Calculated properties

Formula; Symmetry; System; Method; Result
ThRu2Si; Cmcm; -; r2SCAN+rVV10; enthalpy of formation -0.7 eV/atom
TeSO₆; P1̄, triclinic; -; r2SCAN; enthalpy of formation -1.0 eV/atom
YPt2Sn; P63/mmc; (10-16) surface; r2SCAN; surface formation energy 1.4 J m-2
CaAl2ThO6; Pmma; -; G0W0 from r2SCAN, before the exciton; calculated G₀W₀ quasiparticle gap (excitonic effects neglected) 6.98 eV